First-principles data

According to r2SCAN meta-GGA, Au6LiAg in No. 65 (uniaxially strained by +1.5% along [010]) has an a-axis length of 5.688 Å, a lattice parameter b of 8.385 Å, a cell length c of 5.711 Å, a density ρ of 15.81 g/cm³, a mean nearest-neighbor separation of 2.829 Å and a shortest Ag nearest-neighbour distance of 2.844 Å. According to GGA-PBEsol, GaAl2BN4 in No. 121 (under an applied pressure of 9 GPa) has a computed band gap of 2.99 eV. According to GGA-PBEsol, YScO2S in No. 99 has a single-crystal elastic constant C13 of 70.55 GPa, a single-crystal elastic constant C33 of 151.8 GPa, a single-crystal elastic constant C44 of 14.53 GPa, a polycrystalline Poisson's ratio ν (Hill average) of 0.348, a longitudinal wave speed c_L in a polycrystal of 6.250 km s⁻¹ and a transverse sound velocity v_t of the polycrystalline aggregate of 3.019 km s⁻¹. At the TM level, Rb4TeSe in P4/mmm shows a volume of 46.4 Å³/atom. At the SOGGA11 level, Sr2CaIn3Bi6 in No. 12 shows a computed band gap of 0.00 eV. According to vdW-DF3-opt2, wurtzite CdS has a computed band gap of 0.98 eV. Experimentally, it has a band gap of 2.53 eV (298 K). According to TASK, ScSeF in No. 194 has a reciprocal of the direction-averaged inverse hole effective mass of 0.546 m₀. At the TASK level, C2H3AgClN in No. 11 (under an applied pressure of 4.5 GPa) shows a computed band gap of 3.68 eV.